Calculated properties

formula  symmetry  system  functional  calculated smallest direct gap [eV]
PdFeTi2Sb2  I-42d  at p = 10 GPa  HSE06 hybrid DFT  1.442